an extra Ar atom in amorphous TaN, in one cell, at the most stable site, with nearby atoms N 2.54, N 2.68, Ta 2.75, Ta 2.76, N 2.81, Ta 2.83, N 2.84, N 2.85, Ta 2.86, N 2.91, Ta 3.25, Ta 3.26, Ta 3.37, Ta 3.45, Ta 3.48 Å away / DFT-r2SCAN (remark: a learned potential made the glass) / ν_min of the three Ar modes (host fixed) 159 1/cm / frequency of the second-lowest of the three argon vibrational modes with the host held fixed 211 1/cm / highest of the three local vibrational mode (LVM) frequencies of Ar in the frozen host 294 1/cm
an extra Ar atom in amorphous Ti35Al15N50, in one cell, at the highest saddle of the easiest endless path, with nearby atoms Ti 2.41, Ti 2.49, Ti 2.60, N 2.64, N 2.66, Ti 2.66, N 2.72, N 2.76, Ti 2.84 Å away / DFT-r2SCAN (remark: a learned potential made the glass; no mode is imaginary here, as the unstable one also moves the host) / ν_min of the three Ar modes (host fixed) 152 1/cm / frequency of the second-lowest of the three argon vibrational modes with the host held fixed 220 1/cm / highest of the three local vibrational mode (LVM) frequencies of Ar in the frozen host 311 1/cm